First-principles data

crystal; system; functional; remark; result
IrAl(110), Al/Ir-terminated: cyclo[CH2CH2CH2CH2CH]* → cyclo[CH2CH2CH2CHCH]* + H*; -; rev-vdW-DF2; this method missed its lab check; activation barrier from the adsorbed reactant 0.46 eV
surface reaction SiBrI3(a) → SiI3(a) + Br(a) on the Si termination of TiSi(210) (unit cell axes b < c < a); -; RPBE//rev-vdW-DF2; "not checked against measurements; an adsorbate has partly split"; reaction energy (each species adsorbed separately) -0.53 eV
hydroxylated monoclinic ZrO2(-111), with 4.5 bridging OH per nm², carrying the product of Mo(CO)6 → Mo(CO)5* + CO; reaction Mo(CO)5* + H2 → Mo(CO)4(H2)* + CO, A = 1.33 nm², P = 10 Pa; transition-state theory on rev-vdW-DF2//r2SCAN+rVV10; "not checked against measurements; the ligand could probably leave far faster unaided"; "log10 of the net rate per site in s⁻¹, ignoring competing reactions (150 °C) -8.3; log10 of the net rate per site in s⁻¹, ignoring competing reactions (250 °C) -5.9; log10 of the net rate per site in s⁻¹, ignoring competing reactions (350 °C) -4.2; log10 of the net rate per site in s⁻¹, ignoring competing reactions (450 °C) -3.0"
CH2CO(a) → CH2C(a) + O(a) on the Ru(10-15) facet; -; harmonic transition-state theory on RPBE//rev-vdW-DF2; -; "log10 of the forward rate constant in s⁻¹ (200 °C) 8.8; log10 of the forward rate constant in s⁻¹ (300 °C) 9.5; log10 of the forward rate constant in s⁻¹ (400 °C) 10.1; log10 of the backward rate constant in s⁻¹ (300 °C, per site at unit coverages) -1.4; log10 of the reaction probability per collision from the gas (300 °C) 0.0"